Crystal  Symmetry  Method  Result
GeMo2Si3N8  P3m1  r2SCAN  formation energy -0.90 eV per atom
lutetium sulfide  R-3c  PBE  volume 24.0 Å³ per atom
LaPtIn4  P4/mmm  r2SCAN  density 9.15 g/cm³; energy above competing phases 129 meV/atom; cohesive energy 3.77 eV/atom; states at Fermi level 0.40 per eV per atom
AgHgSBr  P2/m  r2SCAN  formation energy -0.39 eV per atom